Calculated properties

Calculations on H<sub>4</sub>PF (space group No. 186) with GGA-PBEsol yield an elastic constant C33 of 5.64 GPa, an elastic constant C44 of 1.01 GPa, a Poisson's ratio (Hill average) of 0.382, a longitudinal speed of sound in a polycrystal of 2.248 km/s, a transverse speed of sound in a polycrystal of 0.983 km/s and an elastic Debye temperature of 117.8 K.